PBEsol on HSE06 geometries run on polar orthorhombic hafnium oxide (space group Pca21), Lu_Hf, Q = +1, S = 1, ~C1 (remark: a lower, rearranged state exists; the electron may be partly the host's own) finished: summed spin population Σρ(Hf) = -0.06 electrons, summed spin population Σρ(Lu) = 0.02 electrons, summed spin population Σρ(O) = 2.04 electrons